Calculated properties

r2SCAN run on chalcopyrite MgSiAs2 (I-42d), +1.8% shear strain between [001] and [100] (remark: without LO-TO splitting) finished: highest optical phonon frequency at Γ = 393 cm^-1
r2SCAN run on LaAuSO2 (P21, #4), (001) plane strained biaxially by -3.6%, remaining dimensions unchanged finished: computed minimum direct band gap = 1.715 eV